HSE06+rVV10 on r²SCAN+rVV10 geometries predicts that individual Fe atom on substrate-free graphene with an isolated C monovacancy (remark: not checked against measurements; an electronic state is unsure; leaving the opening costs more) has a penetration barrier through the sheet from the landing site of 2.82 eV.

r²SCAN+rVV10 predicts that one Al atom on free-standing monolayer GaS with one S vacancy in the upper face (remark: not checked against measurements; a trap on the path costs more to leave; from below, a trap on the path costs more to leave) has a penetration barrier from above, relative to the landing site of 1.68 eV and an Eb(bottom→top) through the sheet, referenced to the landing site of 1.44 eV.

HSE06+rVV10 on r²SCAN+rVV10 geometries gives single Cs adatom on a free-standing pristine 1T-HfS2 monolayer (remark: not checked against measurements; may not be converged) a penetration barrier through the sheet from the landing site of 8.66 eV.

HSE06+rVV10 on r²SCAN+rVV10 geometries gives one Sr adatom on unsupported graphene with a four-atom hole (a C and its three first neighbours) whose 6 dangling bonds are each passivated by one H (remark: not checked against measurements; leaving the opening costs more) a penetration barrier through the sheet from the landing site of 0.89 eV.

r²SCAN+rVV10 predicts that one Mn atom on defect-free freestanding single-layer GaS (remark: not checked against measurements; a trap on the path costs more to leave; assumes that the spin changes freely) has a penetration barrier through the sheet from the landing site of 0.62 eV.

HSE06+rVV10 on r²SCAN+rVV10 geometries gives one Sn atom on free-standing monolayer 1H-WS2 with O in place of one S of the upper face (remark: not checked against measurements; assumes that the spin changes freely) a penetration barrier from above, relative to the landing site of 6.54 eV and an Eb(bottom→top) through the sheet, referenced to the landing site of 6.46 eV.

RPBE on r²SCAN+rVV10 geometries predicts that single Rh adatom on a free-standing pristine 1T-PtSe2 monolayer (remark: not checked against measurements; may not be converged; a trap on the path costs more to leave) has a penetration barrier through the sheet from the landing site of 1.29 eV.

r²SCAN+rVV10 predicts that one Hf atom on suspended single-layer 1H-WS2 with one O substituting for S on the upper side (remark: not checked against measurements) has a penetration barrier from above, relative to the landing site of 3.55 eV and an Eb(bottom→top) through the sheet, referenced to the landing site of 2.07 eV.

rev-vdW-DF2 on r²SCAN+rVV10 geometries predicts that one K atom on free-standing monolayer 1H-WS2 with two neighbouring S vacancies in the upper face (remark: not checked against measurements) has a penetration barrier from above, relative to the landing site of 9.69 eV and an Eb(bottom→top) through the sheet, referenced to the landing site of 9.81 eV.

HSE06+rVV10 on r²SCAN+rVV10 geometries gives single Cr atom on suspended single-layer GaS with one V_S in the top face (remark: not checked against measurements; a trap on the path costs more to leave; from below, a trap on the path costs more to leave) a penetration barrier from above, relative to the landing site of 2.66 eV and an Eb(bottom→top) through the sheet, referenced to the landing site of 2.01 eV.

rev-vdW-DF2 on r²SCAN+rVV10 geometries predicts that isolated Ga atom on a suspended pristine 1H-WS2 monolayer (remark: not checked against measurements) has a penetration barrier through the sheet from the landing site of 5.87 eV.

RPBE on r²SCAN+rVV10 geometries predicts that Pt adatom on free-standing 1H-MoS2 monolayer with a Mo monovacancy (remark: not checked against measurements; a trap on the path costs more to leave; leaving the opening costs more) has a penetration barrier through the sheet from the landing site of 0.00 eV.

rev-vdW-DF2 on r²SCAN+rVV10 geometries predicts that isolated Cs atom on a suspended pristine 1H-WS2 monolayer (remark: not checked against measurements) has a penetration barrier through the sheet from the landing site of 14.74 eV and a through-plane migration barrier across the sheet from the deepest site of 14.76 eV.

r²SCAN+rVV10 predicts that one Pt atom on free-standing monolayer GaS with one S vacancy in the upper face (remark: not checked against measurements; the path crosses beside the opening; a trap on the path costs more to leave) has a penetration barrier from above, relative to the landing site of 3.85 eV and an Eb(bottom→top) through the sheet, referenced to the landing site of 0.79 eV.

rev-vdW-DF2 on r²SCAN+rVV10 geometries predicts that one Cr atom on free-standing monolayer 1T-ZrS2 with two S vacancies, one in each face and as close as they can be (remark: not checked against measurements; the empty opening is metastable) has a penetration barrier through the sheet from the landing site of 1.05 eV.

r²SCAN+rVV10 gives one Ir atom on a suspended 1H-MoS2 monolayer having a single upper-face S vacancy, with 2% biaxial tensile strain (remark: not checked against measurements; from below, a trap on the path costs more to leave) a penetration barrier from above, relative to the landing site of 3.20 eV and an Eb(bottom→top) through the sheet, referenced to the landing site of 0.92 eV.

rev-vdW-DF2 gives isolated Ga atom on a suspended pristine 1H-TaS2 monolayer (remark: not checked against measurements) a penetration barrier through the sheet from the landing site of 4.68 eV.

r²SCAN+rVV10 predicts that one Fe atom on suspended single-layer 1T-ZrS2 with a closest-spaced pair of V_S, one per face (remark: not checked against measurements; the empty opening is metastable; assumes that the spin changes freely) has a penetration barrier through the sheet from the landing site of 1.54 eV.

RPBE on r²SCAN+rVV10 geometries predicts that lone Cr atom on a substrate-free h-BN monolayer having a single vacancy at an N site (remark: not checked against measurements) has a penetration barrier from above, relative to the landing site of 2.66 eV and an Eb(bottom→top) through the sheet, referenced to the landing site of 2.66 eV.

r²SCAN+rVV10 predicts that single Sr adatom on a free-standing pristine 1T-SnS2 monolayer (remark: not checked against measurements; a trap on the path costs more to leave) has a penetration barrier through the sheet from the landing site of 2.39 eV.

r²SCAN+rVV10 gives one Mo atom on free-standing monolayer 1T-PtSe2 with two Se vacancies, one in each face and as close as they can be (remark: not checked against measurements; may not be converged; a trap on the path costs more to leave; leaving the opening costs more) a penetration barrier through the sheet from the landing site of 0.73 eV.

r²SCAN+rVV10 predicts that single cesium adatom on an unsupported perfect monolayer of h-BN (remark: not checked against measurements) has a penetration barrier through the sheet from the landing site of 13.61 eV.

rev-vdW-DF2 on r²SCAN+rVV10 geometries gives one Ga atom on suspended single-layer 1T-PtS2 with a closest-spaced pair of V_S, one per face (remark: not checked against measurements; the empty opening is metastable; a trap on the path costs more to leave; leaving the opening costs more) a penetration barrier through the sheet from the landing site of 1.14 eV.

rev-vdW-DF2 on r²SCAN+rVV10 geometries predicts that one Co atom on free-standing monolayer graphene with three missing atoms forming a trivacancy (remark: not checked against measurements; leaving the opening costs more) has a penetration barrier through the sheet from the landing site of 0.00 eV.

rev-vdW-DF2 on r²SCAN+rVV10 geometries predicts that V adatom on a free-standing 1T-PtSe2 monolayer with a nearest-neighbour Se divacancy across the layer, one vacancy in the top and one in the bottom face (remark: not checked against measurements; may not be converged; a trap on the path costs more to leave; leaving the opening costs more) has a penetration barrier through the sheet from the landing site of 0.49 eV.

r²SCAN+rVV10 gives lone Sb atom on a substrate-free h-BN monolayer having a single vacancy at an B site (remark: not checked against measurements; the top is a crossing of two electronic states; leaving the opening costs more) a penetration barrier through the sheet from the landing site of 6.55 eV.

r²SCAN+rVV10 gives one Pd atom on free-standing graphene with a single C vacancy whose 3 rim atoms are replaced by N (remark: not checked against measurements) a penetration barrier through the sheet from the landing site of 2.87 eV.

RPBE on r²SCAN+rVV10 geometries gives one Fe atom on free-standing pristine monolayer 1H-MoSe2 (remark: not checked against measurements) a penetration barrier through the sheet from the landing site of 0.81 eV.

rev-vdW-DF2 on r²SCAN+rVV10 geometries gives one Pt atom on suspended single-layer 1T-PtS2 with a closest-spaced pair of V_S, one per face (remark: not checked against measurements; the empty opening is metastable) a penetration barrier through the sheet from the landing site of 2.19 eV.

r²SCAN+rVV10 gives one Au adatom on free-standing monolayer 1H-MoS2 with one Mo replaced by Nb (remark: not checked against measurements) a penetration barrier through the sheet from the landing site of 6.16 eV.

rev-vdW-DF2 on r²SCAN+rVV10 geometries predicts that one Hf atom on free-standing pristine monolayer 1H-WSe2 (remark: not checked against measurements; a trap on the path costs more to leave; the highest hop lies on one face, not in the crossing; assumes that the spin changes freely) has a penetration barrier through the sheet from the landing site of 0.35 eV.

RPBE on rev-vdW-DF2 geometries predicts that one Cd atom on a substrate-free 1H-TaS2 single layer with an isolated S vacancy in the upper atomic plane of S (remark: not checked against measurements) has a penetration barrier from above, relative to the landing site of 4.10 eV and an Eb(bottom→top) through the sheet, referenced to the landing site of 4.10 eV.